crystal & case & functional & remark & result \\
\hline
unimolecular decomposition ReI$_{3}$⁻ → I + ReI$_{2}$⁻ in vacuum & - & ωB97M-V//ωB97X-D3(BJ) & not checked against measurements & dissociation energy at 0 K 2.49 eV \\
amorphous indium gallium zinc oxide with an atomic ratio of In:Ga:Zn = 1:3:2 & O atom (neighbours Ga at 1.91 Å (which has 4 O), Zn at 2.00 Å (4 O), In at 2.16 Å (4 O), Zn at 2.22 Å (4 O); 3.09 Å from the defect) at an O vacancy holding one H (charge 0; as H on metal; the missing O was bonded to 2 In and 1 Ga; nearest metals In at 1.7 Å, In at 2.0 Å, Ga at 2.2 Å, Zn at 3.4 Å and Zn at 3.5 Å) & r2SCAN meta-GGA & not checked against measurements; a learned potential made the glass; this form is never the stable one in HSE06 & isotropic ¹⁷O hyperfine coupling -43.3 MHz; principal ¹⁷O hyperfine value (smallest in size) -37.2 MHz; principal ¹⁷O hyperfine value (middle in size) -37.4 MHz; principal ¹⁷O hyperfine value (largest in size) -55.4 MHz \\
amorphous In-Ga-O with In:Ga = 1:5 & In atom (bonded to 5 O and 1 H; to 6 O without the defect; 2.08 Å from the defect) at an O vacancy holding one H (charge -1; as H on metal; the missing O was bonded to 1 In and 3 Ga; nearest metals Ga at 1.5 Å, Ga at 2.1 Å, Ga at 2.1 Å, In at 2.3 Å and In at 3.5 Å) & r2SCAN meta-GGA & not checked against measurements; a learned potential made the glass; metals trap two of the electrons, and in HSE06 such forms are almost never as stable as charge +1; without the cell's charged background, about 0.2 eV higher per unit of positive charge; with the core hole its sign may differ & initial-state In 1s binding-energy shift (relative to its element's mean in the defect-free film) -0.07 eV; initial-state In 1s binding-energy shift (relative to the same atom without the defect) -0.27 eV \\
F atom transfer from adsorbed MoF$_{5}$ to the Si-terminated (112) surface of tetragonal MoSi$_{2}$, leaving MoF$_{4}$* & - & rev-vdW-DF2 & this method missed its lab check; further bonds break past the saddle & activation barrier from the adsorbed reactant 0.16 eV; energy of the transition state relative to the gas-phase reactant -2.59 eV \\